Simulation summary

Calculations on AuIn3Mg12 in P4/mmm with DFT-r2SCAN yield a real part ε1 of the complex permittivity for 633 nm light of -28 and a dielectric loss factor ε″ at 633 nm wavelength of 14. With DFT-r2SCAN, we obtain for B5Ir2PtW2 in Imm2 an atomic volume of 10.8 A^3/atom. Calculations on B3MoNiW2 in Cmcm with DFT-r2SCAN yield a W 5d orbital occupancy per atom of 4.9, a DOS-weighted average of E − EF over occupied W 5d states of -4.00 eV, a Mo 4d orbital occupancy per atom of 5.2, a DOS-weighted average of E − EF over occupied Mo 4d states of -4.01 eV, a Ni 3d orbital occupancy per atom of 8.7 and a DOS-weighted average of E − EF over occupied Ni 3d states of -3.15 eV. With DFT-r2SCAN, we obtain for CaScGe2 in Amm2 an ε2 at 3 eV excluding the intraband (Drude) term of 18 and an ε2 at 5 eV excluding the intraband (Drude) term of 8.5. With DFT-r2SCAN, we obtain for CaIrO8Zr2 in Cmmm a formation enthalpy of -2.60 eV per atom. With DFT-r2SCAN, we obtain for Pt2RhSb in Cmmm a color coordinate L* of 82, a colour parameter a* of -2, a CIELAB b* (+ yellow, − blue) of 1 and a C* (CIELAB color) of 2. With DFT-HSE06, we obtain for Br8CdSr3 in C222 a computed VBM–CBM gap of 4.80 eV. Calculations on Ca4P2Te in Fd-3m with r2SCAN+rVV10 yield a valence-band separation Ev1 − Ev2 of 0.00 eV. As measured, Se0.5Te0.5 (alloy, P3121) has an optical gap of 0.75 eV (approximate, nominal composition, optical absorption). With DFT-HSE06, we obtain for SeTe in I4/m a computed VBM–CBM gap of 0.00 eV. With r2SCAN+rVV10, we obtain for Cs3Te6TlU2 in C2/m a formation enthalpy of -1.11 eV per atom. Calculations on MgPtCuAu in Pmmm with DFT-r2SCAN yield a resistivity × MFP, worst axis of 22.9 ×10⁻¹⁶ Ω m². Calculations on AtBaNiO6 in C2 with r2SCAN+U yield a me* at 23° from [101] of 1.8 m0, an electron effective mass along b of 4.3 m0 and a me* at 18° from [10−1] of 8.1 m0.